LaSi2TaO8 (space group I-4m2, No. 119) by SevenNet-0 (machine-learned potential) → bulk modulus 182 GPa
Li2SbTaO6 (space group R3, No. 146) by PBEsol → electron effective mass 0.67 electron masses
Zn2SSe (space group P63mc, No. 186) by PBE → volume 21.9 Å³ per atom
MgCdCl4, freestanding sheet, under an in-plane biaxial strain of -0.75% by HSE06@PBE → electron affinity 3.07 eV
Ba2TiRuO6 (space group P4/mmm, No. 123), (001) in-plane biaxial strain of -3%, no out-of-plane cell relaxation by r2SCAN → magnetic moment 0.19 μB per atom
BiCoO3 (space group R3c, No. 161), +2% isotropic strain within the (0001) plane by PBEsol (remark: doubtful: the average over energy may be far from the value at the Fermi level itself, and can even change the other way) → density of states within about 0.2 eV of the Fermi level 0.332 states/eV per atom
MgZn (space group P-6m2, No. 187) by PBE+D4 → density of states within about 0.2 eV of the Fermi level 0.314 states/eV per atom, mean Fermi velocity 10.76 10⁵ m/s
BaSrV2O6 (space group P-6m2, No. 187), (0001)-layered antiferromagnetic order by PBEsol (remark: doubtful: the cell may not be fully relaxed) → lattice constant a 5.664 Å, lattice constant c 4.624 Å, density 5.466 g/cm³, mean distance to the nearest neighbour 2.107 Å